| Formula | System | Method | Remark | Result |
|---|---|---|---|---|
| CHCHCHC adsorbed on Ir(211) | - | rev-vdW-DF2 | - | q_ads (Bader) -0.51 e; ΔΦ (after minus before adsorption) at one adsorbate per 1.09 nm² -0.57 eV; harmonic ν_max of the adsorbate 3042 cm-1 |
| NH2/NH-terminated a-Si3N4 (4.3 NH2 nm⁻², 4.3 NH nm⁻²) | O atom (bonded to C, and to Si of the surface) of intact adsorbed butanal, θ = 0.86 nm⁻² | r2SCAN ΔSCF on r2SCAN+rVV10 geometries | not checked against measurements; one small patch, and a learned potential made the glass; the surface is metastable, as it has a lower form; at best metastable, as a reacted form is lower | core-level O 1s binding-energy shift (relative to O bonded to C in gaseous butanal) -3.09 eV; initial-state part of the O 1s shift (relative to O bonded to C in gaseous butanal) -1.42 eV; final-state (screening) part of the O 1s shift (relative to O bonded to C in gaseous butanal) -1.67 eV |
| a-In–Ga–Zn–O with cation ratio In:Ga:Zn = 1:1:4 | defects: none | r²SCAN | such values missed their lab check; a learned potential made the glass | mean size of the quadrupole coupling C_Q of ⁶⁷Zn (highest of 4 quenched samples) 21.4 MHz; scatter (1σ) of the mean size of the quadrupole coupling C_Q of ⁶⁷Zn (over 4 quenched samples) 1.4 MHz; mean size of the quadrupole coupling C_Q of ⁷¹Ga (mean over 4 quenched samples) 15.0 MHz; mean size of the quadrupole coupling C_Q of ⁷¹Ga (lowest of 4 quenched samples) 13.8 MHz; mean size of the quadrupole coupling C_Q of ⁷¹Ga (highest of 4 quenched samples) 15.6 MHz; scatter (1σ) of the mean size of the quadrupole coupling C_Q of ⁷¹Ga (over 4 quenched samples) 0.8 MHz |
| amorphous SiO2 with 4.1 OH per nm² | full inhibitor layer of benzaldehyde (bound by benzaldehyde + H* → C7H7O*), 1.45 nm² cell, 3.4 molecules per nm² | rev-vdW-DF2//r2SCAN+rVV10 | r2SCAN+rVV10 missed its lab check on layers' densities and losses; one patch of a glass that a learned potential made; the slab has a lower form; this layer may not form | average ΔE of reaction per molecule -0.49 eV; reaction energy for reinstating the most weakly bound molecule in the layer -0.44 eV |
| InGaZnO4 (amorphous, quench rate = 3 K/ps) | O atom (bonded to 2 In and 1 Zn; 2.28 Å from the defect) at an O vacancy holding two H (charge +2; as one H on metal and a hydroxyl; the missing O was bonded to 2 In and 1 Ga; nearest metals Ga at 1.9 Å, In at 2.0 Å, In at 2.3 Å, Ga at 3.3 Å and Zn at 3.6 Å) | LAK on r2SCAN geometries | such values missed their lab check; a learned potential made the glass | ¹⁷O quadrupolar coupling constant C_Q 3.76 MHz |
| gas-phase electron–InH2(NH3) collision process yielding the InH(NH3)⁺ fragment ion, a neutral H atom and 2 free electrons | - | ωB97M-V//ωB97X-D3(BJ) | not checked against measurements | thermochemical threshold at 0 K 8.59 eV |
| romarchite (tin monoxide) | N_O | r2SCAN+rVV10 | - | Bader charge of the N atom in charge state -1 -1.62 e |
| F-covered W(110) (0.9 F atoms per nm² on the terrace) | etch step *WF3 + *F → WF4(g) (the W is an adatom, and takes F from the terrace), in-plane supercell area: 1.13 nm2 | r2SCAN+rVV10 | not checked against measurements | activation energy 1.06 eV; backward barrier from the adsorbed product state 0.74 eV |